[Ba(C₂H₃O₂)(H₂O)₈]+ in aqueous media (tricapped trigonal prismatic, singlet, ligand bound by 1 carboxyl O; ligand, in any protonation state: acetate) was studied in B3LYP-D4/C-PCM with no outer waters, where its length of the O–H bond to the most positive H atom equals 0.970 Å, its ZPE equals 619.3 kJ/mol and its coordination number of Ba equals 9.
Within r2SCAN+rVV10, AbC CbA-stacked bilayer CdBr₂ with antiparallel layer orientation (anion positions in capital letters, lowest atomic plane first) (remark: not checked against measurements) is found to have a total energy relative to the AbC AcB stacking of 62.08 meV per unit cell and an interlayer separation measured between the facing planes of atoms of 3.860 Å.
Bi on Al's site in ScAl in Pm-3m (rich limits set by the pure elements or spontaneous vacancies, ignoring other compounds) was studied in RPBE on r2SCAN geometries (remark: not checked against measurements), where its defect formation energy of dissolved Bi, Sc-rich chemical potentials, bulk Bi reference equals 0.22 eV and its defect formation energy of dissolved Bi, Al-rich chemical potentials, bulk Bi reference equals 1.09 eV.
Within optB86b-vdW, a bilayer of α-In2Se3-type Al2Se3 (fourfold side down) on α-In2Se3-type Al2Se3 (fourfold side up) sliding from AcBbA BaAcB to AcBbA CbBaC stacking (sites lettered from the bottom, anions in capitals) (remark: not checked against measurements; sensitive to the choice of valence shells; a change to the β form may be easier than sliding) is found to have a sliding barrier (out of AcBbA CbBaC stacking) of 16.05 meV per unit cell, a sliding barrier per area (out of AcBbA CbBaC stacking) of 1.310 meV/Å² and a sliding barrier (out of AcBbA BaAcB stacking) of 12.19 meV per unit cell.
Li diffusion by exchange with a vacancy in Ni-Al compound Ni₂Al₃ in P3̄m1 (substitutional on the Al site, paired with an Al vacancy, chemical potentials limited by the elemental phases or spontaneous vacancy formation, competing compounds neglected) was studied in PBEsol on r2SCAN geometries (remark: the same calculation in r2SCAN missed its lab check; an upper bound; diffusion in real samples may be far faster), where its Ni-rich activation energy for diffusion via equilibrium vacancies equals 2.75 eV and its Al-rich activation energy for diffusion via equilibrium vacancies equals 3.78 eV.
Within r2SCAN molecular dynamics, one impact of a neutral 50 eV Ar atom on initially clean buckled-dimer Si(100)-p(2×2) with 13.5 F atoms added per nm² (incident along the normal, aimed at a point 0.1 Å from the middle of the widest gap between the top atoms, trajectory axis 1.44 Å from F sitting 0.5 Å below the top and 0.89 Å from Si sitting 3.5 Å below the top, slab temperature 0 K, at maximum force on the projectile) (remark: one trajectory, not a mean) is found to have a force F exerted on the projectile of 63.0 eV/Å, a distance r from the incident particle to the nearest Si atom of 1.41 Å and a projectile kinetic energy of 11.86 eV.
the H₂SO₅-induced oxidation in water of the Ge–Si linkage in a GeH(SiH₃)₂–SiH₃ cluster representing SiGe (3 additional explicit water molecules, 1 M preassociated etchant, single-step oxidation) was studied in ωB97M-V/SMD//B3LYP-D4 (remark: this method missed its lab check; probably too high, as this functional overestimates saddles with a long O-O bond; ωB97M-V's barriers for Ge and SiGe are far above those from measured etch rates), where its ΔE‡_elec(gas) contribution to ΔG‡ (25 °C) equals 73.2 kJ/mol, its solvation part of ΔG_act (continuum model, T = 25 °C) equals 15.6 kJ/mol, its ΔZPE‡ at 25 °C equals -3.2 kJ/mol, its thermal enthalpy contribution to the Gibbs free energy of activation at 25 °C equals 2.2 kJ/mol and its entropy correction (-TΔS) to the Gibbs activation energy at 25 °C equals 46.6 kJ/mol.
A Pd substitutional on Pb (Pd(Pb)) in galena (lead monosulfide) in Fm3̄m (each chemical potential set to the energy per atom of the pure element) was studied in HSE06 (remark: a hybrid suits this metal reservoir poorly; not checked against measurements), where its energy of defect formation with the Fermi level at the gap centre equals 1.10 eV, its most stable charge state with the Fermi level at midgap equals -2 e, its defect formation energy at the valence band maximum (q = 0) equals 1.37 eV and its defect formation energy at the valence band maximum (q = -2) equals 1.91 eV.
Within HSE06, an adatom of Co on free-standing monolayer 1T-SnS2 (remark: such sites, shapes and spins missed their lab check) is found to have a total spin moment, charge state +2 of 3 μ_B, a shortest Co–S bond length, charge state +2 of 2.28 Å, an elevation of the cobalt atom above the sheet's outer plane of atoms with charge +2 of 1.15 Å, a net atomic charge of Co from Bader analysis, charge state +2 of 1.05 e, a total spin moment, charge state +1 of 2 μ_B and a shortest Co–S bond length, charge state +1 of 2.25 Å.
Within r2SCAN, the Mg-decorated Σ3(111)/[11̄0] coherent twin GB in fcc-Ir (substitutional solute on the Ir site, 5.21 atoms nm⁻²) is found to have a d_min(Mg-Ir) of 2.72 Å, a net atomic charge of the Mg solute from Bader analysis of 1.64 e and a dilation normal to the GB plane relative to the clean GB of 0.01 Å.
Within PBEsol on HSE06 geometries, a Na substitutional on Sr neighboring a Na substitutional on Sr (Na(Sr)–Na(Sr)) in tetragonal strontium titanium trioxide (q = -1, S = 1/2, approximately C1 symmetry) (remark: this charge is never the stable one; some of the distortion may be the host's own) is found to have a total spin-up minus spin-down population of the Na atoms of 0.00 electrons, a total spin-up minus spin-down population of the O atoms of 1.09 electrons, a total spin-up minus spin-down population of the Sr atoms of -0.01 electrons and a total spin-up minus spin-down population of the Ti atoms of -0.08 electrons.
Within DD-r2SCAN, a Ta substitutional on Ga (Ta(Ga)) in CuAu-I ordered GaInAs₂ in P4̄m2 (total spin moment of 0 μB in the +2 charge state and 1 μB in the +1 charge state) (remark: such values missed their lab check) is found to have a 0 K emission peak width (FWHM) for capture of a CBM electron by the +2 charge state of 0.12 eV.
Within DD-PBE0 on r2SCAN geometries, an extra nickel atom in sp² amorphous BN (E_F = E_g/2 above the VBM) (remark: not checked against measurements; the glass is a bond-switching model) is found to have a stable charge state q of 1 e.
A Ga atom (bonded to 4 O at 1.81 to 1.87 Å) (the 2nd highest in coupling of 3 such) in amorphous ternary oxide containing gallium and zinc in a mole ratio of 2 to 1 (defect-free, melt-quenched sample 5) was studied in r2SCAN (remark: such values missed their lab check; a learned potential made the glass), where its C_Q (e²qQ/h) of ⁷¹Ga equals 14.7 MHz and its EFG asymmetry parameter η equals 0.29.
An In atom (with a share of the trapped electrons; neighbours O at 2.19, 2.24, 2.28 and 2.38 Å; nearest metal In at 2.81 Å; 2.91 Å from the defect) at interstitial H (charge -1; as a hydroxyl; nearest metals Zn at 2.4 Å, In at 2.6 Å, In at 2.9 Å, In at 3.0 Å and In at 3.0 Å) in amorphous ternary oxide containing indium and zinc in a mole ratio of 5 to 1 was studied in r2SCAN (remark: such values missed their lab check, which had only other elements; a learned potential made the glass; the structure isn't a minimum in HSE06; it may ionize in a larger cell; metals trap two of the electrons, and in HSE06 such forms are almost never as stable as charge +1; includes a lasting rearrangement of the glass), where its nuclear quadrupole interaction constant C_Q(¹¹⁵In) equals -241 MHz and its EFG asymmetry parameter η equals 0.56.
Within rev-vdW-DF2, inward diffusion of F at the Al-terminated γ-TiAl(110) surface (indices of the four-atom cell, the most weakly bound atom of an adsorbed layer of 4.4 F atoms/nm² (3 per cell), with the others left on the surface, from its most stable site up to 2.15 Å deep to that 2.15 to 5 Å deep) (remark: not checked against measurements; not the effective barrier, as the route passes a lower minimum that would trap the atom) is found to have an energy of the saddle point relative to the starting site, without zero-point energy of 0.54 eV.
bond scission in SiClCH₃* yielding SiCH₃* + Cl* on Si-terminated HfSi(210) (axes chosen so that b < c < a) was studied in r2SCAN+rVV10//rev-vdW-DF2 (remark: not checked against measurements), where its ΔE_rxn (species adsorbed separately) equals 0.12 eV.
In on Mg's site in MgZn7Se8 in F-43m (an ordered alloy, in the growth that favours it most, with chemical potentials relative to the elements of 0 eV for In and -1.58 eV for Mg) was studied in r2SCAN with HSE06 band edges (remark: not checked against measurements), where its defect formation energy at the valence band maximum (q = +1) equals -1.35 eV, its defect formation energy at the valence band maximum (q = -1) equals 4.11 eV and its energy of defect formation with the Fermi level at the gap centre equals -0.11 eV.
Within HSE06 on r2SCAN geometries, an In atom (bonded to 5 O; 3.96 Å from the defect) at an O vacancy (charge 0; the missing O was bonded to 3 In and 1 Zn; nearest metals In at 2.1 Å, In at 2.1 Å, Zn at 2.6 Å, In at 2.9 Å and Zn at 3.7 Å) in non-crystalline In–Ga–Zn oxide with [In]:[Ga]:[Zn] = 10:1:1 (remark: such values missed their lab check, which had only other elements; a learned potential made the glass) is found to have a nuclear quadrupole interaction constant C_Q(¹¹⁵In) of 208 MHz.
Within r2SCAN on r2SCAN+rVV10 geometries, reacted H2O2 (split into O2 (on Ga) and 2 × H (on O)) on pristine (010) facet of β-phase Ga₂O₃ (surface concentration Γ = 0.73 nm⁻²) (remark: the surface is metastable, as it has a lower form; other products may be lower) is found to have a change in the vacuum energy level from the adsorbate-free to the adsorbate-covered surface of 0.14 eV.
Within r2SCAN molecular dynamics, the recoil ejection of H from the surface of slab of Si₀.₅Ge₀.₅(100)-(2×1) with each dimer atom capped by a single H and HCl subsequently added at an areal density of 2.4 nm⁻² (1.22 nm² slab at 0 K, H launched at 3.322 eV along the outward normal from 1.84 Å below the top atom, 1 bond to substrate Ge, single run) is found to have a H kinetic energy perpendicular to the surface at 2.26 fs of 2.29 eV, a H kinetic energy perpendicular to the surface at 5.28 fs of 0.99 eV, a H kinetic energy perpendicular to the surface at 9.81 fs of 0.45 eV, a H kinetic energy perpendicular to the surface at 16.26 fs of 0.22 eV and a H kinetic energy perpendicular to the surface at 24.59 fs of 0.14 eV.
An O atom (bonded to 3 Ga at 1.87 to 2.03 Å) in amorphous In-Ga oxide (In:Ga = 1:5) (defect-free, quenched sample 5) was studied in HSE06 on r2SCAN geometries (remark: such values missed their lab check; a learned potential made the glass), where its C_Q (e²qQ/h) of ¹⁷O equals 5.52 MHz.
An O atom (neighbours Ga at 1.81 Å (which has 4 O), Ga at 1.87 Å (4 O), Zn at 1.92 Å (4 O); 2.65 Å from the defect) at an O vacancy (charge 0; the missing O was bonded to 1 In, 2 Ga and 1 Zn; nearest metals In at 1.6 Å, Ga at 1.7 Å, Ga at 2.3 Å, Zn at 2.8 Å and Ga at 3.4 Å) in amorphous In-Ga-Zn oxide (In:Ga:Zn = 2:3:1) (1 eV broadening, energy scale calibrated to ZnO's measured peak) was studied in r2SCAN with half a core hole (remark: not checked against measurements; a learned potential made the glass), where its O K-edge XANES peak height (absolute cross section, peak 1 of 3) equals 1.15 Mb, its X-ray absorption cross-section σ at the 2nd of 3 O K-edge peaks equals 0.94 Mb and its O K-edge absorption cross section at the 3rd of 3 peaks equals 0.49 Mb.
Cu at an interstitial site neighboring a Lu substitutional on Hf (Cuᵢ–Lu(Hf)) in monoclinic hafnium(IV) oxide in P2₁/c (charge -2, atom: O with 1 Cu at 2.07 Å, 2 Hf at 2.08 to 2.10 Å, 1 Lu at 2.20 Å and 1 O at 2.52 Å, 2.1 Å from the defect) was studied in HSE06 ΔSCF on r2SCAN geometries (remark: such values missed their lab check), where its ΔE_B(O 1s) relative to the same site in the perfect lattice equals -0.95 eV and its O 1s core-level shift with respect to the site-averaged pristine bulk value equals -1.21 eV.